Within rev-vdW-DF2//r2SCAN+rVV10, the reaction O-H* + Ta(NMe2)5 → O-Ta(NMe2)4* + HNMe2 (first ligand exchange) on hydroxylated monoclinic HfO2(001), with 7.6 bridging OH per nm² (1.06 nm² cell) (remark: not checked against measurements) is found to have an adsorption energy prior to reaction, negative for binding of -0.91 eV, a reaction energy after desorption of the gaseous product, relative to the separated reactants of -0.68 eV, a reaction energy ΔE, separated reactants → separated products, at the most favorable site found of -1.17 eV, a reaction energy excluding product desorption (separated reactants to adsorbed products) of -0.77 eV and a desorption energy of the gaseous product of 0.09 eV.
atomic Br on the bare (-111) surface of monoclinic ZrO2 (surface coverage 0.75 /nm²) was studied in r2SCAN+rVV10, where its adsorbate net charge from Bader analysis equals -0.34 e, its adsorption-induced vacuum level shift equals 0.10 eV and its adsorbate magnetic moment, Hirshfeld spin analysis, magnitude equals 0.47 μB.
CH4 on CH3-precovered (4.8 nm⁻²) Si-terminated tetragonal WSi2(112) (in-plane cell area 1.24 nm²) was studied in optB88-vdW//rev-vdW-DF2 (remark: the same calculation in rev-vdW-DF2 missed its lab check on clean surfaces), where its chemisorption or physisorption energy (negative if bound) equals -0.18 eV and its E_ads − E_ads(clean surface), positive if weaker equals 0.01 eV.
Within r2SCAN, a Ga atom (bonded to 4 O; 3.83 Å from the defect) at interstitial H (charge +1; as a hydroxyl; nearest metals Zn at 2.5 Å, Ga at 2.5 Å, Ga at 2.6 Å, Zn at 2.6 Å and Ga at 2.7 Å) in amorphous indium gallium zinc oxide with an atomic ratio of In:Ga:Zn = 1:4:1 (remark: such values missed their lab check; a learned potential made the glass) is found to have a ⁷¹Ga quadrupolar coupling constant C_Q of 19.4 MHz and a η (EFG) of 0.81.
Within transition-state theory with Eckart tunneling on PBE0-D3(BJ)//ωB97X-D3(BJ), the gas-phase silylation Pt(CH3)2(cod) + SiHCl3 → Pt(SiCl3)(CH3)(cod) + CH4 (cod: 1,5-cyclooctadiene) (remark: not checked against measurements) is found to have a log10(k_∞/cm³ molecule⁻¹ s⁻¹) at 100 °C of -23.4, a log10(k_∞/cm³ molecule⁻¹ s⁻¹) at 200 °C of -21.9, a log10(k_∞/cm³ molecule⁻¹ s⁻¹) at 300 °C of -20.8 and a log10(k_∞/cm³ molecule⁻¹ s⁻¹) at 400 °C of -20.1.
Within RPBE on r2SCAN geometries, Hf at an W site in a-W4N (mean of the per-site values) (remark: not checked against measurements; a learned potential made the glass; some hops don't start from their lowest state; sites were chosen for an easy hop of the host's atom) is found to have a ΔE‡ for the hop into a neighboring W vacancy of 0.17 eV.
Within B3LYP-D4/C-PCM, the intermediate in the aqueous oxidation of the Si-Si bond of SiH2-Si on an edge of a ten-atom cage cut from silicon and capped with H, as on a (100) face (a cluster model of silicon) by H2O2 with F⁻ (3 further explicit waters, etchant at 1 mol/L, its parts already together, multistep oxidation; at this point: adduct) is found to have an interatomic distance r(Si-Si) for the bond to the departing group of 2.367 angstrom, an internuclear separation R(Si–O) of the new bond of 1.929 angstrom and an angle between the newly bound group and the leaving group at the reaction center of 85 °.
a short-circuited TiN(111)/ZrO2(001)/TiN(111) capacitor with a polar Pca2_1 film and Ti-terminated electrodes (8 cation planes thick, rock-salt TiN strained to fit the film, abrupt single-domain model, polarization counted from cubic fluorite, with 1/2 N added for each outermost cation at its top interface) was studied in PBEsol on r2SCAN+rVV10 geometries (remark: not checked against measurements), where its up-polarity energy with respect to down polarity equals -0.25 J/m^2.
H2O* → OH* + H* on EtCp-precovered Ir(211) (1.6 EtCp/nm²) (in-plane cell area 1.82 nm²) was studied in RPBE//rev-vdW-DF2 (remark: the clean surface's cell may differ in width), where its coverage-induced shift of the transition-state energy from its clean-surface value, both relative to the gas phase equals -0.02 eV.
Within rev-vdW-DF2, Ni(Me-amd) adsorbed on Al-terminated NiAl(100) (Me-amd: N,N'-dimethylacetamidinate) is found to have a q_ads (Bader) of -3.40 e, a Δφ on adsorption at 1.0 nm² per adsorbate of -0.47 eV and a largest harmonic frequency of the adsorbed species of 3007 1/cm.
Within binary-encounter-Bethe (BEB) theory on G0W0 levels//ωB97X-D3(BJ), gaseous InH(NEtMe) (name: (ethylmethylamido)hydridoindium) (remark: not checked against measurements) is found to have an electron ionization (EI) cross-section peak energy of 72 eV.
Within PBEsol on HSE06 geometries, oxygen-site chlorine next to an oxygen interstitial in alpha-Al2O3 [R-3c, #167] (charge 0, spin 1/2, about C1 symmetry, nucleus: Al with 7 O at 1.87 to 2.18 Å, 1.95 Å from the atom with the most spin) (remark: this charge is never the stable one; the isotropic part lacks core polarization) is found to have an isotropic hyperfine parameter a for ²⁷Al of -22.2 MHz and a b(²⁷Al) = (A_∥ − A_iso)/2 of -0.99 MHz.
N on Si's site with added H near the interface of SiO2 on Si0.75Ge0.25(001) strained to Si (2.4 Å into the Si0.75Ge0.25 from interface 1) was studied in HSE06 (remark: one site in one model; shallow levels aren't counted; includes a wider rearrangement of the stack), where its stable charge state at the VBM of Si0.75Ge0.25 equals 0.00 e and its stable charge q at the Si0.75Ge0.25 conduction-band edge Fermi level position equals -1 e.
Within rev-vdW-DF2, solid C9H18N3O6Sb (SMILES CN(C)C(=O)[O][Sb]([O]C(=O)N(C)C)[O]C(=O)N(C)C) (molecular crystal, space group P21/c, 4 formula units per primitive cell) is found to have a Γ-point frequency of the lowest optical branch of 12 1/cm.
Within r2SCAN+rVV10//rev-vdW-DF2, the reaction SiH2Cl2* → SiH2Cl* + Cl* on Ni/Si-terminated NiSi(111) precovered with 1.9 dmap per nm² (1.54 nm² cell, dmap: 1-dimethylamino-2-propoxide) (remark: the same calculation in rev-vdW-DF2 missed its lab check on clean surfaces' barriers; an adsorbed state may be short-lived; only a state on top of the layer, and a chemisorbed one may have been missed; the layer has a lower arrangement that the search missed; the barrier may be too high, as the path starts above the reactants' lowest state; only an estimate, as no saddle converged) is found to have an activation energy from the adsorbed reactant of 0.43 eV.
Y migration by the vacancy mechanism in Ti2N [P42/mnm] (on Ti's site, paired with a vacancy of Ti, rich limits set by the pure elements or spontaneous vacancies, ignoring other compounds) was studied in optB86b-vdW on r2SCAN geometries (remark: the same calculation in r2SCAN missed its lab check; diffusion in real samples may be far faster), where its diffusion activation energy at the equilibrium vacancy concentration under Ti-rich conditions equals 5.91 eV and its diffusion activation energy at the equilibrium vacancy concentration under N-rich conditions equals 3.74 eV.
Within DD-RSH-CAM, ruthenium at an interstitial site in ordered Mg0.125Zn0.875Se [F-43m, #216] (ordered alloy) (remark: a lower state may be missing; this method missed its lab check) is found to have a most positive stable charge of 2 e and a lowest charge state that is stable of 0.00 e.
the reactant complex of the gas-phase protolysis Nb(OH)3F2 + H2O → Nb(OH)4F + HF (singlet) was studied in ωB97X-D3(BJ), where its distance between the H and F atoms that become bonded in the reaction equals 2.20 angstrom and its Mayer bond order of the new H–F bond made by the reaction equals 0.00.
Within HSE06 on r2SCAN geometries, P-site N in the core of the 30° P-core Shockley partial in InP (indium phosphide) [F-43m, #216] (Burgers vector 1/6⟨112⟩, line along ⟨110⟩, glide plane (111), core structure: glide set, with its core atoms paired along the line, one defect per 16.7 Å of line) (remark: not checked against measurements) is found to have a ground-state charge of the core-segregated defect with E_F at the middle of the band gap of 0.00 e and a most stable charge state in the bulk with the Fermi level at mid-gap of 0.00 e.
Within r2SCAN-D4 on a saddle from the learned potential OrbMol-v2, the vapor-phase oxidative addition (OA) step Pt(CH3)2(CO)2 + Cl2 → Pt(CH3)2Cl2(CO)2 (remark: not checked against measurements; DFT didn't confirm this saddle) is found to have an electronic energy change from the separated reactants to the transition structure on the singlet potential energy surface of 71.8 kJ mol⁻¹.
Within r2SCAN, silicon-site arsenic next to a silicon monovacancy in 4H-SiC (4H polytype, charge -3, on the Si site with 4 C at 1.88 to 1.89 Å and the Si site with 4 C at 1.89 to 1.90 Å, atom: C with 2 Si at 1.79 Å and 1 As at 1.82 Å, 1.8 Å from the defect) is found to have a C Bader charge q (ground state) of -2.07 e and a C Bader charge variation ΔQ with respect to the perfect lattice of 0.66 e.
Within r2SCAN, nitrogen-site phosphorus next to a nitrogen interstitial in GaN (gallium nitride) (charge 0, Cs symmetry, local vibrational mode: the 3rd highest of 4, shared by the defect's N and P, in a phonon gap) is found to have an inclination to the c axis of the motion of the nitrogen atom in the defect of 67 °.
An unsupported nanowire of diameter 0.6 nm with its axis along [110], made of HfN (hafnium nitride) [Fm-3m, #225] (8 atoms per unit cell, composition Hf4N4, T = 300 K, transport along the wire axis) was studied in PBEsol on rescaled r2SCAN geometries (remark: not checked against measurements), where its ballistic conductance equals 1.29 G₀, its G_ballistic/A equals 0.350 ×10¹⁵ S/m², its area-normalized ballistic conductance relative to bulk equals 0.299, its conductivity relative to bulk at the same constant relaxation time equals 0.127 and its percentage of ballistic conductance carried by majority-spin electrons equals 61 %.
Within r2SCAN, a Zn atom (bonded to 5 O; to 4 O without the defect; 3.73 Å from the defect) at interstitial H (charge -1; as a hydroxyl; nearest metals Zn at 2.4 Å, Zn at 2.4 Å, Zn at 2.4 Å, Zn at 2.4 Å and In at 2.5 Å) in amorphous In-Zn oxide (In:Zn = 1:2) (remark: such values missed their lab check; a learned potential made the glass; it may ionize in a larger cell; metals trap two of the electrons, and in HSE06 such forms are almost never as stable as charge +1) is found to have a C_Q (e²qQ/h) of ⁶⁷Zn of -21.4 MHz and a η (EFG) of 0.40.
Mo(PhMe)2 adsorbed on Mo(110) precovered with 9.1 O per nm² (in-plane cell area 1.75 nm²) was studied in rev-vdW-DF2 (remark: this method missed its lab check on clean surfaces; includes a transfer of charge that depends on the cell, and is probably overstated; it binds differently on the clean surface), where its E_ads − E_ads(clean surface), positive if weaker equals 0.43 eV.
Within ωB97X-D3(BJ), the transition state of the gas-phase protolysis WH(CH3O)Cp2 + CH3OH → W(CH3O)2Cp2 + H2 (singlet path) is found to have a magnitude of the imaginary wavenumber of 1309 1/cm, a bond length d_W–H of the additional bond between the two reacting species of 2.00 angstrom, a MBO of the extra W–H bond between the two reactants of 0.22 and a Hirshfeld partial charge summed over the first reactant's atoms of 0.00 e.
Within HISS, magnesium-site zirconium in MgO (magnesium oxide) (overall spin moment 1 μB when the defect charge is +1, 2 μB when it is 0) is found to have a mass-weighted atomic displacement between the relaxed +1 and 0 charge states of 1.11 amu^½ Å and a maximum ionic displacement between the +1 and 0 charge states of 0.11 angstrom.
A Ga atom (bonded to 4 O; 3.78 Å from the defect) at an O vacancy (charge +2; the missing O was bonded to 3 Ga; nearest metals Ga at 2.0 Å, Ga at 2.5 Å, Ga at 3.1 Å, Ga at 3.5 Å and Ga at 3.5 Å) in amorphous Ga-Zn oxide (Ga:Zn = 2:1) was studied in LAK on r2SCAN geometries (remark: such values missed their lab check; a learned potential made the glass), where its ⁷¹Ga quadrupolar coupling constant C_Q equals 17.6 MHz.
Within HSE06//r2SCAN+rVV10, HBr/GaAs(110) (4.4 molecules nm⁻² adsorbed on the clean surface) (surface area of 1.35 nm² per cell) (remark: r2SCAN+rVV10 missed its lab check on level shifts) is found to have a change in vacuum level on surface modification, aligned to the potential in the slab interior of 0.99 eV.
Na on Ca's site next to a vacancy of F in CaF2 [Fm-3m] (in its lowest form at each charge) was studied in HSE06 (remark: not checked against measurements), where its Ω_rel for q = -1 with E_F at the valence-band maximum equals 5.9 Å³ and its defect relaxation volume in charge state -1 at E_F = E_CBM equals -6.3 Å³.
Within r2SCAN, an O atom (bonded to 3 Ga; 2.76 Å from the defect) at interstitial H (charge -1; as H on metal; nearest metals Ga at 1.6 Å, Ga at 1.9 Å, Ga at 2.9 Å, Ga at 3.0 Å and Ga at 3.4 Å) in amorphous Ga2O3 (remark: such values missed their lab check; a learned potential made the glass; usually not the lowest form at this charge; includes a lasting rearrangement of the glass) is found to have a ¹⁷O quadrupolar coupling constant C_Q of 3.79 MHz and a η (EFG) of 0.69.
the reactant complex of the gas-phase oxidative addition MoHCp(CO)2 + HI → MoH2CpI(CO)2 (singlet) was studied in r2SCAN-D4//ωB97X-D3(BJ) (remark: not checked against measurements), where its H_rel (298 K, separated reactants as zero) equals -81.8 kJ mol⁻¹.